Computed values

PBE0-D3(BJ) predicts that the gas-phase reaction YCl3(thf) → YCl3 + THF (thf: tetrahydrofuran) has a Y-O distance to the leaving ligand in the reactant of 2.267 Å, a total Wiberg-Mayer bond order to the leaving ligand of 0.40, a relaxed force constant of the bond that breaks of 115 N/m, a Bader charge on the leaving ligand in the reactant of 0.08 e and an electronic dissociation energy to unrelaxed fragments of 162 kJ/mol. PBE0-D3(BJ) gives the gas-phase reaction Y(OEt)3 → Y(OEt)2 + OEt a Y-O distance to the leaving ligand in the reactant of 2.026 Å, a total Wiberg-Mayer bond order to the leaving ligand of 0.88, a relaxed force constant of the bond that breaks of 291 N/m, a Bader charge on the leaving ligand in the reactant of -0.75 e and an electronic dissociation energy to unrelaxed fragments of 454 kJ/mol. PBE0-D3(BJ) predicts that the gas-phase reaction Y(OtBu)3 → Y(OtBu)2 + OtBu has a Y-O distance to the leaving ligand in the reactant of 2.025 Å, a total Wiberg-Mayer bond order to the leaving ligand of 0.89, a relaxed force constant of the bond that breaks of 291 N/m, a Bader charge on the leaving ligand in the reactant of -0.74 e and an electronic dissociation energy to unrelaxed fragments of 461 kJ/mol.